Calculations on the reaction RuCpEt(CO)2 → Ru(C5H5)Et(CO)* + CO* (RuCpEt(CO)2 = dicarbonyl(cyclopentadienyl)(ethyl)ruthenium) at a full inhibitor layer of acetylacetone (enol) (bound by Hacac → C5H7O2* + ½ H2; 3.4 per nm²), less one molecule per cell, on bare TiN(100) surface (in-plane cell area 1.78 nm²) with rev-vdW-DF2//r²SCAN+rVV10 (remark: not checked against measurements; an unconfirmed saddle; its electronic state is in doubt) yield a surface reaction barrier starting from the adsorbed state of 2.15 eV.
Calculations on H2O adsorbed on a full inhibitor layer of HCOOH (bound by HCOOH + OH* → CHO2* + H2O; 6.7 per nm²) on a-HfO$_{2}$ slab with 6.7 surface OH per nm² (in-plane cell area 1.19 nm²) with transition-state theory on optB88-vdW//r²SCAN+rVV10 (remark: r2SCAN+rVV10 missed its lab check on layers' densities and losses; one patch of a glass that a learned potential made) yield an Arrhenius activation energy of molecular desorption at 250 °C of 0.57 eV, a log10 k$_{des}$ (k$_{des}$ in s⁻¹) for desorption of the intact molecule at 150 °C of 9.7, a log10 k$_{des}$ (k$_{des}$ in s⁻¹) for desorption of the intact molecule at 250 °C of 11.0, a log10 k$_{des}$ (k$_{des}$ in s⁻¹) for desorption of the intact molecule at 350 °C of 11.9 and a log10 k$_{des}$ (k$_{des}$ in s⁻¹) for desorption of the intact molecule at 450 °C of 12.5.